First-principles data

Sc$_3$ZnO in Pm$\bar{3}$m, partner: Mg(0001) / DFT-r2SCAN / W$_{adh}$ with Mg(0001) (DFT, r²SCAN): 1.95 J m-2
face-centered cubic platinum (110)/B3 beryllium telluride (110) interface / r2SCAN+rVV10 / shortest interatomic distance across the interface: 2.31 angstrom / dipole-induced potential shift at the interface: 0.536 eV
Pt$_3$Au–amorphous silica interface / DFT-r2SCAN (remark: a learned potential made the glass) / effective work function (EWF): 5.11 eV / Φ$_m$ of the separated electrode: 5.41 eV / work of separation with slabs frozen at the interface geometry: 0.333 J m-2
hexagonal close-packed osmium (10$\bar{1}$1)/hexagonal aluminum nitride (11$\bar{2}$0) / r2SCAN+rVV10 with HSE06 band edges (remark: this method failed a lab check: a barrier's change between two metals on one substrate) / n-type barrier height: 3.08 eV / p-type barrier height: 2.57 eV
cubic lithium sulfide (111)/rhombohedral Ag$_3$AsSe$_3$ (11$\bar{2}$0) interface / r2SCAN+rVV10 / separation work: 0.459 J m-2 / shortest interatomic distance across the interface: 2.43 angstrom / dipole-induced potential shift at the interface: -1.39 eV
rutile-type iridium oxide (101)/monoclinic alumina (100) interface / r2SCAN+rVV10 / shortest interatomic distance across the interface: 1.81 angstrom / dipole-induced potential shift at the interface: 0.684 eV
fcc copper (110)/rhombohedral zinc hexafluorostannate (01$\bar{1}$2) interface / r2SCAN+rVV10 / shortest interatomic distance across the interface: 2.04 angstrom / dipole-induced potential shift at the interface: -1.24 eV
germanium–Ge$_{0.25}$Si$_{0.75}$ heterointerface on Si$_{0.25}$Ge$_{0.75}$(001) / HSE06 + SOC / conduction band discontinuity ΔE$_c$ (positive if higher in Ge0.25Si0.75): -0.531 eV / valence band discontinuity ΔE$_v$ (positive if higher in Ge): 0.531 eV / computed bandgap of Ge: 0.704 eV / computed bandgap of Ge0.25Si0.75: 0.704 eV